Computed values

Within r2SCAN+D3(BJ)-ATM, Cl substituting for Se (site 1 of 6) in NbMo3Se6Te2 (space group P1) (1 in 12) (remark: doubtful: it includes the strain energy of another functional's geometry) is found to have a substitution energy of 0.5 eV.
A neutral Mn-on-Li antisite defect in LiMnAs (space group P4/nmm) (24-atom cell, from the pure elements) was studied in SevenNet-l3i5 (machine-learned potential), where its formation energy E_f equals 1.0 eV.
Within r2SCAN+rVV10, NiCuAl2 (space group R3m) is found to have an average volume per atom of 13 Å³/atom.
A neutral Pd-on-Ga antisite defect (4-fold site) in BaPtPd2Ga4 (space group R-3m) (32-atom cell, from the pure elements) was studied in r²SCAN (remark: doubtful), where its formation energy E_f equals 0.5 eV.
A neutral Sn-on-Si antisite defect (site 2 of 9) in ordered Sn0.4375Si0.5625 (space group Cm) (48-atom cell) was studied in HSEsol, where its calculated E_LUMO − E_HOMO equals 0.000 eV.
gadolinium niobate(001) surface (space group I4_1/a) (5.5 Å film) was studied in N12, where its maximum local spin moment equals 6.736 μB.
Within rMS-RPBEl, Si4CSn2Ge (space group P-4m2) is found to have a DOS near EF (about ±0.4 eV) of 0.210 states/eV per atom.
A neutral Au-on-Bi antisite defect in Au2Ag2SnBi (space group I4mm) (30-atom cell) was studied in SG4, where its DOS near EF (about ±0.4 eV) equals 0.357 states/eV per atom.
Within r2SCAN+D3(BJ), Sn3PtS8 (space group R-3m) is found to have a formation energy per atom of -0.6 eV atom⁻¹.
MnCo2Fe3 (space group P-3m1) was studied in MEAM (force field), where its average volume per atom equals 12 Å³/atom.
Hf substituting for Zr (8-fold site) in Zr5Ga3 (space group P6_3/mcm) (1 in 20) was studied in r²SCAN, where its substitution energy equals 0.1 eV.
PbSnS2(010) surface (space group C2/m) (4.1 Å film) was studied in PET-OMAD-S (machine-learned potential), where its γ_surf equals 0.2 J/m^2.
Within GGA-PBEsol, Al substituting for Mg (next to 3 In, 3 Ir, 4 Mg and 1 Ni) in Mg4IrNiIn2 (space group P-6m2) (25% Al) is found to have a DOS near EF (about ±0.4 eV) of 0.388 states/eV per atom.
Within GGA-PBEsol, La substituting for Hf in hafnium pyrovanadate (space group Pa-3) (1 in 4) is found to have a M_tot per cell of 1 μB and a maximum local spin moment of 0.047 μB.
ScZr8 (space group P6/mmm) was studied in r²SCAN, where its average volume per atom equals 23 Å³/atom.
Zr3Hf3GeSi2 (space group P-62m) was studied in HSE, where its calculated band gap Eg equals 0.0 eV.
A neutral vacant In site in InNiGe (space group F-43m) (24-atom cell) was studied in HSE, where its DOS near EF (about ±0.4 eV) equals 0.369 states/eV per atom.
Within r2SCAN+D3(BJ)-ATM, a neutral W vacancy in V2W (space group I4/mmm) (27-atom cell, V-rich) is found to have a formation energy E_f of 3.4 eV.
Nb8In(110) surface (space group I4/mmm) (20.8 Å film) was studied in optB88-vdW (remark: doubtful: it includes the strain energy of another functional's geometry), where its γ_surf equals 2.6 J/m^2.
Hf2Zr2Ni3As8 (space group P-4m2) was studied in GGA-PBEsol, where its DOS near EF (about ±0.4 eV) equals 0.423 states/eV per atom.
Within HSE, a neutral vacant Se site in Y6Ge3Se2Te (space group C2/m) (36-atom cell) is found to have a DOS near EF (about ±0.4 eV) of 0.186 states/eV per atom.
Within r2SCAN+D3(BJ), a free-standing 2D crystal of Zr2TiS6 (space group C2/m) (1 layer) is found to have an electron affinity (EA) of 5.6 eV.
Within N12, NbPt12Zn3 (space group P4/mmm) is found to have a DOS near EF (about ±0.4 eV) of 0.689 states/eV per atom.
Ni3Cu5 (space group Cmmm) was studied in r²SCAN, where its polycrystalline shear modulus in the Voigt-Reuss-Hill approximation equals 65.13 GPa, its Hill-averaged Young's modulus equals 175.1 GPa, its VRH Poisson's ratio equals 0.344, its longitudinal wave velocity of the polycrystalline aggregate equals 5.423 km/s, its aggregate shear-wave velocity VS equals 2.643 km/s and its Debye temperature derived from elastic moduli equals 397.6 K.